Task: estimate the DFT (r2SCAN) result for the silver indium phosphide Ag27In4P (space group Pm-3m).
Answer: density 9.94 g/cm³, energy above competing phases 50 meV/atom, cohesive energy 2.82 eV/atom and states at Fermi level 0.28 per eV per atom

Q: What does DFT (r2SCAN) give for a (10-10) slab of scandium platinum silicide Sc5Pt9Si7 (space group P-6)?
A: The surface energy is 1.8 J/m².

Q: What does DFT (r2SCAN) give for the scandium titanium tantalum carbide Sc4TiTaC5 (space group Cm)?
A: The density is 5.36 g/cm³, the energy above competing phases is 3 meV/atom, the cohesive energy is 6.84 eV/atom and the states at Fermi level is 0.12 per eV per atom.

Q: What does DFT (r2SCAN) give for the (111) surface of bixbyite Al2O3 (space group Ia-3)?
A: The ionization energy is 7.1 eV.

Q: What does r2SCAN+rVV10 give for BaPaHfSiN3 (space group Cmcm)?
A: The volume is 17 Å³ per atom.

Q: What does hybrid DFT (HSE06) give for Mg2Cu6Li2Na2As4S13 (space group I222)?
A: The volume is 21 Å³ per atom.

Task: estimate the r2SCAN+rVV10 result for Au7GeTcSb7F48 (space group P1) (remark: the magnetic order is undecided).
Answer: magnetic moment 0.1 μB per atom

Task: estimate the DFT (r2SCAN) result for the samarium rhenium oxide Sm3ReO8 (space group P2_1/c) (remark: 4f moments left out).
Answer: magnetic moment 0.0 μB per atom

Task: estimate the DFT (r2SCAN) result for α-cristobalite SiO2.
Answer: hole self-trapping energy 0.54 eV and depth of the self-trapped hole's level 1.87 eV

Q: What does DFT (r2SCAN) give for Cu2Li2SiTe3Se (space group Pnma)?
A: The formation energy is -0.5 eV per atom.

Q: What does r2SCAN+rVV10 give for SnKRbCsBS5 (space group P-1)?
A: The mean surface energy of the equilibrium shape is 0.24 J/m², the share of the equilibrium shape on its main form of face is 34 %, the flatness of the equilibrium shape is 1.3, the elongation of the equilibrium shape is 1.1, the sphericity of the equilibrium shape is 0.87 and the formation energy of a 5 nm particle is -1.019 eV per atom.

Task: estimate the r2SCAN+rVV10 result for OsIrSbTeS2 (space group P2_1).
Answer: density 10.46 g/cm³, energy above competing phases 100 meV/atom and cohesive energy 5.02 eV/atom

Q: What does a fit to the RPA's screening (on r2SCAN's bands) give for the radium tungsten sulfide RaWS4 (space group P4/nbm)?
A: The inverse range of the screening is 1.18 Å⁻¹.

Task: estimate the hybrid DFT (HSE06) result for Cs4GeO4 (space group C2/c).
Answer: volume 25 Å³ per atom

Task: estimate the r2SCAN+rVV10 result for TiSi31C32 (space group P-43m).
Answer: shear modulus 190 GPa and Young's modulus 445 GPa

Q: What does r2SCAN+rVV10 give for the gallium thorium nitride GaThN (space group Cmcm)?
A: The density is 8.50 g/cm³, the cohesive energy is 6.03 eV/atom and the states at Fermi level is 0.243 per eV per atom.